First-principles data

AlRb6P3 (P21/m, #11) by r2SCAN+rVV10 → average Bader charge of Rb 0.71 e, average Bader charge of Al 1.88 e, average Bader charge of P -2.05 e